Task: estimate the PBEsol result for tetragonal Cs2RuCl5Br (I4mm) (uniaxially strained by +0.75% along [100]).
Answer: density of electronic states g(E) within roughly 0.2 eV on either side of the Fermi level 0.734 states/eV per atom, spin polarization near E_F -99.99 %, maximum spin magnetic moment on a single atom 1.216 Bohr magnetons, total energy per atom referenced to zero strain 0.096 meV atom⁻¹ and uniaxial stress (+ tensile, − compressive) 0.123 GPa